First-principles data

Nb2Cu3Ga(10-10) surface in P63/mmc, no. 194 | DFT (r2SCAN) | WF: 3.94 eV
Sr4(CN2)N2(001) surface in Pnma, no. 62 | DFT (r2SCAN) | WF: 2.14 eV
Ni2Sn(11-24) surface in P63/mmc, no. 194, spin polarization neglected | r²SCAN+rVV10 | WF: 4.57 eV
Cu6Al5(100) surface in Cmmm, no. 65 | DFT (r2SCAN) | WF: 4.65 eV